{"compound": "BN2Sm", "space_group": "R-3c", "method": "r2SCAN", "shear modulus [GPa]": 77, "Young's modulus (Y) [GPa]": 200}
{"compound": "MoO5P(010) surface", "space_group": "Cc", "method": "r²SCAN+U", "γ_surf [J m⁻²]": 0.99}
{"compound": "BaMgO2", "space_group": "Cmcm", "method": "HSE06", "calculated direct gap E_g^dir [eV]": 4.81, "calculated band gap with SOC [eV]": 4.68}
{"compound": "Ca16MnO48V15", "space_group": "P-1", "method": "r²SCAN+U", "ρ [g/cm3]": 4.31, "E_compound − E_competing phases [meV per atom]": 13}